Co6AgRu2Al6 [Fmmm]
functional: N12
remark: doubtful: it includes the strain energy of another functional's geometry
energy of formation: -0.38 eV per atom

Sn2RbTlO3 [R-3m, #166], same cell size and shape as CsRbSn2O3
functional: r2SCAN meta-GGA
onset of strong absorption (10 per μm): 1.928 eV
reflectance at 589 nm: 31.09 %
refractive index at 589 nm: 3.155
extinction coefficient at 589 nm: 1.025
refractive index at 193 nm: 1.505
extinction coefficient at 193 nm: 0.956

PbZrSn2O6 [P4mm, #99], at p = 2.5 GPa
functional: HSE12
calculated band gap: 3.03 eV

PdCo [Pmma, #51], at p = 20 GPa
functional: r²SCAN-L
net moment: 1.12 μB per atom
lab value: PdCo (Fm-3m) at ambient pressure: saturation moment per atom = 1.16 μB (extrapolated to 0 K and infinite field, magnetic induction)

AgPt [R-3m, #166], at p = 7.5 GPa
functional: vdW-DF-cx
density of states within about 0.2 eV of the Fermi level: 0.678 states/eV per atom
mean Fermi velocity: 5.312 10⁵ m/s

thiophosphoryl fluoride (PSF3) [Pmn2_1, #31], at p = 8 GPa
functional: AK13
calculated smallest direct gap: 5.981 eV

Cd2CoC10N4O8H14Cl4 [P-1, #2]
functional: r²SCAN+rVV10
volume: 11.8 Å³ per atom

divanadium carbide (V2C) [P-3m1, #164]
functional: GGA-PBEsol
remark: without LO-TO splitting
top optical phonon: 699 cm⁻¹

Pt8Sc2P [P4/mmm, #123]
functional: r2SCAN meta-GGA
density: 16.20 g/cm³
mean distance to the nearest neighbour: 2.641 Å
lattice constant a: 3.959 Å
lattice constant c: 10.99 Å
mean distance from the P site to its 8 nearest neighbours: 2.451 Å

WNb2S2Se4 [P3m1, #156]
functional: HSE06+D3(BJ)
calculated band gap: 0.00 eV

Sr3Mg4Y [P4/mmm]
functional: WC
elastic constant C33: 38.15 GPa
elastic constant C44: 24.24 GPa
Poisson's ratio (Hill average): 0.243
longitudinal speed of sound in a polycrystal: 4.079 km/s
transverse speed of sound in a polycrystal: 2.377 km/s
elastic Debye temperature: 245.6 K

AlIn2P3 [Cmcm, #63]
functional: GGA-PBEsol
density of states within about 0.4 eV of the Fermi level: 0.434 states/eV per atom

Al3HfC2N2 [C2/m, #12], same cell size and shape as HfMo3C2N2
functional: DFT-LDA
density of states within about 0.2 eV of the Fermi level: 0.262 states/eV per atom

tetragonal yttrium disilicide
functional: HISS
calculated band gap: 0.00 eV
lab value: YSi2 (phase not stated): band gap = 0 eV (metallic, no gap)

Sn4La3Ge2 [C2/m, #12]
functional: DFT-LDA
calculated band gap: 0.00 eV

LaCaSe2 [P4/mmm, #123], ε_biax = -0.75% in the (001) plane
functional: PET-MAD-S 1.6 (machine-learned potential)
energy relative to the unstrained cell: 1.705 meV/atom
mean in-plane stress, positive in tension: -1.359 GPa